DFT results

[harmonic transition-state theory on rev-vdW-DF2] CH2OH* → CH2* + OH* on Rh(100) (remark: this method missed its lab check on barriers): base-10 logarithm of the forward reaction rate constant in s⁻¹ at 200 °C = 7.4, base-10 logarithm of the forward reaction rate constant in s⁻¹ at 300 °C = 8.3, base-10 logarithm of the forward reaction rate constant in s⁻¹ at 400 °C = 9.0, 300 °C reverse rate constant per site at unit coverages, log10(k/s⁻¹) = 2.2